Calculated properties

- NbMo5 (space group C2/m), (010) surface, 4.5 Å film: HSE03 theoretical bandgap 0.0 eV
- strontium thioaluminate (SrAl2S4) (space group Cccm): RS-DDH theoretical widest band gap in the vicinity of the Fermi level 5.661 eV, theoretical energy gap between occupied and unoccupied states 5.661 eV
- BaSn2Te3 (010) (space group P-1), 7.0 Å thick: HSE06 ionisation energy 5.3 eV
- CuCoS2 (space group P21/m): r²SCAN formation energy -0.4 eV atom⁻¹
- NbTi2C3 (11-20) (space group P-3m1), 9.2 Å thick: PBEsol N(E) within ~0.2 eV of EF 0.409 states/eV per atom
- RhPt2ZnO6 (space group Cmmm), N substituting for O (N_O) (4-fold site), 1 in every 18 substituted: HSE06 (remark: doubtful: the run may have ended in a false, metastable or unconverged electronic or spin state) M_tot per cell 2 μ_B, highest spin moment of any atom 0.993 μ_B
- MgPd2Cu (space group I4/mmm), Pt substituting for Pd (Pt_Pd) (site 1 of 2), 1 in every 16 substituted: r²SCAN energy of substitution -0.2 eV
- MgHfNi2Bi2 (space group Fdd2), neutral vacant Hf site (Vac_Hf), 24-atom supercell: r²SCAN average outward displacement of the defect's nearest neighbors 0.138 Å, displacement d_max of the most displaced host atom 0.152 Å
- MgRu2Ge2 (space group P4/mbm), Pt substituting for Ru (Pt_Ru), 1 in every 12 substituted: PBEsol energy of substitution -0.1 eV
- RbK2TeH (space group P4/mmm), As substituting for Te (As_Te), 1 in every 8 substituted: mBEEF M_tot per cell 1 μ_B, highest spin moment of any atom 0.332 μ_B
- pyrite-type platinum dinitride, Cr substituting for Pt (Cr_Pt), 1 in every 8 substituted: HSE06 (remark: doubtful: the moment doesn't fit the electron count, so bands are partly filled on this k-mesh) theoretical widest band gap in the vicinity of the Fermi level 1.600 eV, theoretical energy gap between occupied and unoccupied states 0.000 eV, M_tot per cell 3.5 μ_B, highest spin moment of any atom 2.927 μ_B
- CsK2Br3 (010) (space group Immm), 10.3 Å thick: HSE06 theoretical bandgap 5.4 eV